Task: estimate the rev-vdW-DF2 result for WTc2Si (space group Fm-3m).
Answer: mean atomic volume 14.1 Å3/atom

Task: estimate the GGA-PBE result for RbTaF<sub>6</sub> (space group Fm-3m).
Answer: mean atomic volume 27.3 Å3/atom

Q: What does r²SCAN give for LaCu<sub>6</sub>Si<sub>2</sub> (space group Cmcm) (non-spin-polarized)?
A: The mean atomic volume is 15.2 Å3/atom.

Task: estimate the r²SCAN+rVV10 result for Bi2HgSe4 (space group Cmc21).
Answer: mean atomic volume 28.5 Å3/atom

Q: What does r²SCAN+rVV10 give for Cs<sub>2</sub>KInBr<sub>6</sub> (space group Fm-3m)?
A: The mean atomic volume is 37.3 Å3/atom.

Q: What does r²SCAN+U give for KScV<sub>3</sub>O<sub>5</sub> (space group Pm)?
A: The mean atomic volume is 11.5 Å3/atom.

Task: estimate the r²SCAN+rVV10 result for LiSbS<sub>2</sub> (space group Cc).
Answer: mean atomic volume 21.1 Å3/atom

Q: What does r²SCAN give for LiYSiO<sub>4</sub> (space group P2<sub>1</sub>/c)?
A: The mean atomic volume is 11.1 Å3/atom.

Task: estimate the GGA-PBE result for NaBa2IO6 (space group Fm-3m).
Answer: mean atomic volume 15.1 Å3/atom

Task: estimate the r²SCAN result for NaCu<sub>6</sub>As<sub>2</sub>Se (space group Cm).
Answer: mean atomic volume 17.2 Å3/atom

Task: estimate the r²SCAN+rVV10 result for Rb<sub>2</sub>LiAs (space group Cmcm).
Answer: mean atomic volume 33.1 Å3/atom

Q: What does GGA-PBE give for PdNpTe (space group P6<sub>3</sub>/mmc)?
A: The mean atomic volume is 23.5 Å3/atom.

Q: What does r²SCAN+U give for MnMo<sub>2</sub>O<sub>7</sub> (space group C2/m)?
A: The mean atomic volume is 15.5 Å3/atom.

Q: What does r²SCAN0 give for K<sub>3</sub>YCl<sub>6</sub> (space group Fm-3m)?
A: The mean atomic volume is 34.0 Å3/atom.

Task: estimate the r²SCAN result for Ti3IrC2 (space group P63/mmc).
Answer: mean atomic volume 11.9 Å3/atom

Q: What does r²SCAN+D4 give for ZrH<sub>2</sub>Si<sub>2</sub>O<sub>5</sub> (space group C2)?
A: The mean atomic volume is 15.8 Å3/atom.

Task: estimate the r²SCAN+U+rVV10 result for Na<sub>3</sub>Cu<sub>2</sub>V<sub>3</sub>F<sub>22</sub> (space group P-1).
Answer: mean atomic volume 12.5 Å3/atom

Task: estimate the r²SCAN result for HfNi<sub>2</sub>Pt (space group P4/mmm).
Answer: mean atomic volume 13.8 Å3/atom

Task: estimate the r²SCAN+U result for CeMnO3 (space group Pnma).
Answer: mean atomic volume 12.3 Å3/atom

Task: estimate the GGA-PBE result for Ti<sub>2</sub>NiAs<sub>2</sub> (space group P6<sub>3</sub>/mmc).
Answer: mean atomic volume 15.5 Å3/atom

Task: estimate the r²SCAN result for CdRu<sub>2</sub>O<sub>6</sub> (space group P4<sub>2</sub>/mnm).
Answer: mean atomic volume 11.5 Å3/atom

Q: What does r²SCAN give for V-phase Sc<sub>2</sub>AlSi<sub>2</sub>?
A: The mean atomic volume is 17.3 Å3/atom.

Task: estimate the r²SCAN+rVV10 result for Tl<sub>2</sub>MgHfS<sub>4</sub> (space group C2/c).
Answer: mean atomic volume 22.8 Å3/atom

Q: What does r²SCAN give for Zr2Ir (space group Fd-3m)?
A: The mean atomic volume is 20.3 Å3/atom.